{"compound": "PtCuMo", "space_group": "#107", "method": "vdW-DF-cx", "density of states within about 0.2 eV of the Fermi energy [states/eV per atom]": 0.525, "Fermi-surface average of v_F [10⁵ m/s]": 4.862}
{"compound": "Al2Cu2NiRhHf2", "space_group": "#115", "method": "DFT (PBEsol)", "density of states within about 0.2 eV of the Fermi energy [states/eV per atom]": 0.565, "G_VRH [GPa]": 30.79, "Hill-averaged Young's modulus [GPa]": 87.02, "elastic modulus C11 [GPa]": 239.2, "elastic modulus C12 [GPa]": 112.7, "elastic modulus C13 [GPa]": 148.1}